DFT results

crystal, symmetry, theory, elastic Debye temperature [K]
Zn3TeN4, I-42m, HISS, 511.6
BeZn4SeTe4, R3m, DFT (PBEsol), 247.8
NaK2I3, P-3m1, vdW-DF2, 141.6
Lu6As2PSb3, C2/m, DFT (r2SCAN), 275.5
PtCuZn, I4mm, DFT (PBEsol), 276.4
CaMgSe2, R-3m, DFT-LDA, 357.3
K2AcSbS4, P2/m, DFT (PBEsol), 255.0
Sc2InAlN4, P3m1, DFT (PBEsol), 471.7